| Compound | Space group | System | Method | Remark | Result |
|---|---|---|---|---|---|
| Bi2SbAsSeTe5 | Pm | freestanding sheet, 1L | HSE06@PBE | - | theoretical band gap 0.9 eV |
| strontium calcium nickel arsenide SrCaNi4As4 | C2/m | - | GGA-PBEsol | - | density of states within about 0.2 eV of the Fermi level 0.513 states/eV per atom |
| cadmium nickel titanium oxide CdNiTi2O6 | R3 | - | GGA-PBE | - | largest spin moment on one atom 1.552 μB |
| (110)-oriented platinum tetrafluoride surface | Fdd2 | 13.5 Å thick film | GGA-PBE | - | mean distance to the nearest neighbour 1.925 Å; distance between the film's outermost nuclei 12.99 Å; shortest distance between two atoms 1.874 Å |
| Bi2OS2 | P4/nmm | freestanding sheet, 2 monolayers | r²SCAN | doubtful: the k-points may have missed a band edge, or a crossing of bands | electron affinity 4.2 eV |
| WMoSSe3 | P3m1 | neutral Se(W), vs. pure elements, 24 atoms/cell | rVV10 | doubtful: it includes the strain energy of another functional's geometry | defect formation energy 5.5 eV |
| ScInSi2O7 | C2 | neutral In(i), vs. pure elements, 33 atoms/cell | GGA-PBE | doubtful: it includes the strain energy of another functional's geometry | defect formation energy 4.8 eV |
| gallium aluminum oxide GaAlO3 | R32 | neutral V(Ga), vs. pure elements, 40 atoms/cell | r²SCAN | doubtful: it includes the strain energy of another functional's geometry | defect formation energy 9.4 eV |